Calculated properties

DFT (LDA) predicts that the (11-20) rhombohedral PtNi₃ surface [R-3m, No. 166] (film 3.9 angstroms in thickness) (remark: doubtful: it includes the strain energy of another functional's geometry) has a surface energy per unit area of 3.03 J m⁻².